- CuInF4 (C2/m): PET-OMat-S+D3(BJ) (machine-learned potential) (remark: without LO-TO splitting) maximum zone-center phonon frequency (no LO-TO splitting) 454 cm⁻¹
- Pt3Te2, sheet, +2% biaxial strain in its plane: DFT-PBE (remark: without LO-TO splitting) maximum zone-center phonon frequency (no LO-TO splitting) 206 cm⁻¹